Compound; Space group; Case; Functional; Remark; Result
InSiS3; P-31m; -; HSE06+D3; -; calculated smallest direct gap 3.017 eV
Al4PAs3; R3m; +2% biaxial strain in the (0001) plane; PBEsol+D3(BJ); -; calculated smallest direct gap 1.732 eV
SrCd2O3; Cmmm; at the lattice parameters of SrCu2O3; HSE06; doubtful; calculated smallest direct gap 0.710 eV
HfSn2S6; P-31m; at the lattice parameters of HfTi2S6; HSE06+D3(BJ); -; calculated smallest direct gap 1.962 eV
Li2Nb2Se3S; P3m1; uniaxial ε_[11-20] = +3%, ε_⊥ = 0; HSE06; -; "calculated smallest direct gap 1.328 eV; energy relative to the unstrained cell 8.098 meV/atom; uniaxial stress, positive in tension 4.830 GPa"
CsLiZnS2; I-4m2; -; DSH; -; calculated smallest direct gap 4.767 eV
K2HOCl; P2_1/m; uniaxial ε_[001] = +2%, ε_⊥ = 0; sX-LDA; -; calculated smallest direct gap 4.975 eV
HfSnPtS6; P3m1; -; HSE06+D3(BJ); -; calculated smallest direct gap 2.124 eV